First-principles data

HSE06//r2SCAN+rVV10 predicts that the removal of one surface atom as SiF4(g) on F-exchanged Si(100)-(2×1):Cl (one Cl per dimer atom) with 5.1 Cl per nm² converted to F (1.18 nm² supercell) (remark: not checked against measurements; an upper bound) has a removal energy (at the easiest site found, with any ligands taken from the surface) of 4.17 eV.